Calculated properties

Q: What does LDA give for HgAl₂SnO₆ in R3̄?
A: The atomic volume is 12.3 Å³ per atom.

Task: estimate the PBEsol result for Rb₂CdSnTe₄ in I4̄2m.
Answer: atomic volume 35.1 Å³ per atom